Simulation summary

## Ne/1H-WS2 (one Ne atom, free-standing monolayer, one top-side V_S)
transition-state theory on HSE06-D3(BJ) on r2SCAN+rVV10 geometries results
remark: not checked against measurements; rough, by a factor of ten or more; no tunnelling
log10 of the permeation rate per pore in s⁻¹ from the gas at 1 bar and 25 °C: -155.3
log10 of the permeation rate per pore in s⁻¹ from the gas at 1 bar and 400 °C: -65.5

## wurtzite CoO(0001) with 5.7 bridging OH per nm² (a model of cobalt's native oxide) versus methylated amorphous SiO2 (a model of SiOCH), with 2.8 Si-CH3 and 1.4 OH per nm², initial uptake of bis(ethylcyclopentadienyl)ruthenium after the inhibitor butanethiol (100 Pa; a full layer wherever it stays), p_precursor = 10 Pa
transition-state theory on rev-vdW-DF2//r2SCAN+rVV10 (no better than guessing on published processes) results
remark: this method missed its lab check on sticking probabilities; first steps on ideal surfaces, not a film's selectivity; one patch of a glass that a learned potential made; the limits are for a further step that takes 1 s or no time; the slab may have a lower form; this approach missed its lab check on selectivity; this method nearly closes the oxide's gap; uptake on SiOCH may be too high; uptake on oxidised Co may be too low
lower limit of the base-10 logarithm of the rate of uptake on oxidised Co relative to that on SiOCH at 150 °C: -61.0
upper limit of the common logarithm of the ratio of the uptake rate on oxidized cobalt to that on SiOCH at 150 °C: -58.0

## NiAs-type platinum monobismuthide
RPBE results
remark: not checked against measurements
S_F, summed over both spins: 30.1 Å⁻²
mean Fermi velocity v_F: 9.75 ×10⁵ m/s
density of states at the Fermi level: 0.484 states/(eV atom)

## 2H-molybdenum(IV) telluride, Ge substituting for Te (GeTe), best-case growth conditions for incorporation, μ_Ge = 0 eV and μ_Te = -0.19 eV with the elemental standard states as zero
r2SCAN+rVV10 with HSE06 band edges results
remark: the defect may not keep this charge in a larger cell; not checked against measurements
defect formation energy at the valence band maximum (q = +2): 2.21 eV
defect formation energy at the valence band maximum (q = +1): 1.61 eV

## native oxide of tungsten, modeled as amorphous WO3 with 4.1 OH per nm², reaction O-H* + Ru(dmpd)2 → O-Ru(dmpd)* + Hdmpd (Ru(dmpd)2 = bis(2,4-dimethylpentadienyl)ruthenium), supercell area of 1.46 nm²
optB88-vdW//r2SCAN+rVV10 results
remark: r2SCAN+rVV10 missed its lab check on barriers; a lower path may exist; one patch of a glass that a learned potential made; the saddle may be that of another motion
energy barrier with respect to the adsorbed state: 0.37 eV
transition-state energy referenced to the reactants at infinite separation: -0.98 eV

## breakdown of SiH3SiH already adsorbed on Ni/Si-terminated NiSi(111) into SiH3* and SiH*
rev-vdW-DF2 results
remark: the surface itself rearranges
breaking Si–Si bond length in the transition state: 2.51 Å
ν_imag of the transition state (magnitude, slab frozen): 95 cm-1
q_Bader(ads) at the TS: 0.02 e
zero-point energy contribution to the forward activation barrier: -0.03 eV

## the aqueous cleavage of the Si-O bond of Si(OH)2F-OSiH3 (a cluster model of SiO2) by F⁻ with NH4⁺, 3 further explicit waters, etchant at 1 mol/L, its parts already together, associative path
ωB97M-V/SMD//B3LYP-D4 results
remark: this method missed its lab check
ΔG of the reactant complex vs. separated reactants (25 °C): 8.1 kJ mol⁻¹
first transition-state free energy referenced to the reactants at infinite separation (silicon–fluorine bond formation, 25 °C): 24.7 kJ mol⁻¹
Gibbs energy of the addition intermediate at 25 °C measured from the isolated reactants: 1.1 kJ mol⁻¹
relative free energy of TS2 at 25 °C (Si-O cleavage, separated reactants taken as zero): 62.7 kJ mol⁻¹
G_rel of the product complex (25 °C, reference: infinitely separated reactants): 21.0 kJ mol⁻¹

## gaseous MoCl5(SH)⁺, doublet, rearranged, cation of: pentachloro(sulfanyl)molybdenum
ωB97X-D3(BJ) results
zero-point energy: 0.494 eV
lowest vibrational frequency in the harmonic approximation: 36 cm-1
largest harmonic wavenumber: 2712 cm-1

## the reaction HN(CH3)2* → N(CH3)2* + H* on Co/Si-terminated CoSi(100)
optB88-vdW//rev-vdW-DF2 results
remark: not checked against measurements
energy of reaction with all species adsorbed separately: 0.13 eV

## Mg-doped, O-deficient tetragonal HfO2 (P42/nmc) with Mg on 3.12% of cation sites and compensating vacancies on 1.56% of O sites, 0% biaxial strain relative to the polar phase's (111) plane, lowest-energy orientation for this phase, one Hf31MgO63 SQS cell
r2SCAN+rVV10 results
remark: the tetragonal cell is distorted, and is tetragonal only on average
crystallographic density: 10.305 g/cm3
effective frequency of the polar phonons: 248 cm-1

## gas-phase reaction Sc(SMe)3 → Sc(SMe)2 + SMe
ωB97M-V//PBE0-D3(BJ) results
remark: not checked against measurements
bond dissociation energy at 298 K (as an enthalpy): 360.6 kJ mol⁻¹
Gibbs free energy change of the reaction at 298 K and 1 bar: 313 kJ mol⁻¹
Gibbs free energy change of the reaction at 500 K and 1 bar: 278 kJ mol⁻¹
Gibbs free energy change of the reaction at 700 K and 1 bar: 243 kJ mol⁻¹

## 4H-SiC in P63mc, C on Si's site next to S on C's site, 4H polytype, charge 0, Cs symmetry, atom: the defect's C, with 3 C as neighbours
r2SCAN meta-GGA results
largest principal self-force constant with all other atoms frozen: 23.3 eV/Å²
second-largest eigenvalue of the single-atom Hessian (all other atoms frozen): 22.4 eV/Å²
lowest eigenvalue of the single-atom Hessian (all other atoms frozen): 11.8 eV/Å²